Pt (Fm-3m, no. 225), atomic H adsorbate on the (111)-oriented surface, unreconstructed, with the A step (close-packed, with a square microfacet), on the vicinal (557) surface with terraces 13.6 Å wide, one H per 8.3 Å of step, with H at the step, in an hcp hollow, bonded to 1 Pt of the step's foot and 2 Pt of the terrace / GGA-PBEsol / height relative to the unrelaxed step edge -1.21 Å / lateral distance from the unrelaxed step edge (positive towards the lower terrace) 3.24 Å / shortest H-Pt interatomic distance 1.83 Å
Cu (Fm-3m, no. 225), lead impurity atom on the (100) facet, stepped (9 -1 1) surface without reconstruction, 11.4 Å terraces, steps parallel to [011], one step-edge Cu replaced by Pb every 7.6 Å along the step / GGA-PBEsol / height relative to the unrelaxed step edge 0.53 Å / lateral distance from the unrelaxed step edge (positive towards the lower terrace) 0.15 Å / shortest Pb-Cu interatomic distance 2.65 Å
Mo (Im-3m), adsorbed atomic N on the (110) surface, unreconstructed, with the step along [1-11], on the vicinal (5 4 -1) surface with terraces 11.5 Å wide, one N per 8.1 Å of step, with N at the step, bonded to 2 Mo of the terrace and 1 Mo of the step's foot / GGA-PBEsol / height relative to the unrelaxed step edge -1.12 Å / lateral distance from the unrelaxed step edge (positive towards the lower terrace) 3.06 Å / shortest N-Mo interatomic distance 1.94 Å
Ag (Fm-3m), adsorbed atomic S on the (111) surface, unreconstructed, with the B step (close-packed, with a triangular microfacet), on the vicinal (332) surface with terraces 13.2 Å wide, one S per 8.6 Å of step, with S at the step, bonded to 1 Ag of the step's edge, 1 Ag of the terrace and 2 Ag of the step's foot / GGA-PBEsol / height relative to the unrelaxed step edge -0.42 Å / lateral distance from the unrelaxed step edge (positive towards the lower terrace) 2.08 Å / shortest S-Ag interatomic distance 2.39 Å
Ni (Fm-3m, no. 225), atomic S adsorbate on the (111)-oriented surface, unreconstructed (557) slab with close-packed, square-faceted steps and 12.0 Å terraces, 1 S per 7.3 Å of step length, occupying a 3-fold hcp hollow at the step with 2 step-edge and 1 terrace Ni neighbors / GGA-PBEsol / height relative to the unrelaxed step edge 1.50 Å / lateral distance from the unrelaxed step edge (positive towards the lower terrace) -0.62 Å / shortest S-Ni interatomic distance 2.10 Å
Ru (P6_3/mmc, no. 194), silver impurity atom on the (0001) facet, non-reconstructed (01-19) vicinal with terraces of mean width 10.5 Å bounded alternately by A and B steps, Ag dopant on Ru sites in the edge row of the close-packed A step (square-faceted riser), line density 1 per 8.1 Å of step / GGA-PBEsol / height relative to the unrelaxed step edge 0.18 Å / lateral distance from the unrelaxed step edge (positive towards the lower terrace) 0.05 Å / shortest Ag-Ru interatomic distance 2.78 Å
Pd (Fm-3m, no. 225), cadmium impurity atom on the (111) facet, stepped (557) surface, no reconstruction, close-packed A steps separated by 13.4 Å terraces, one step-edge Pd replaced by Cd every 8.2 Å along the edge / GGA-PBEsol / height relative to the unrelaxed step edge 0.06 Å / lateral distance from the unrelaxed step edge (positive towards the lower terrace) -0.01 Å / shortest Cd-Pd interatomic distance 2.77 Å